First-principles data

## monoclinic intermetallic IrRh5Co8 (No. 5)
HSE results
remark: doubtful: it includes the strain energy of another functional's geometry
energy of mixing from Ir3Co4 and Rh3Co4 in the Imm2 structure: -4.484 meV/atom